Simulation summary

[PET-OMAD-S (machine-learned potential)] Y4Ga3Au (Cm) (remark: doubtful: the cell and its end members may not have kept one structure): alloy formation enthalpy from the Cmcm parent compounds YGa and YAu = 25.30 meV atom⁻¹
[HSE06] Y4GaAu3 (Cm) (remark: doubtful: the cell and its end members may not have kept one structure): alloy formation enthalpy from the Cmcm parent compounds YGa and YAu = 20.03 meV atom⁻¹